Simulation summary

At the PBEsol at r²SCAN's lattice level, a phosphorus–lanthanum defect pair (P_Si–La_Zr) in zircon-type ZrSiO₄ (charge 0, C2v symmetry) shows a mean distance from P to 4 O neighbours (for the defect's P) of 1.544 Å.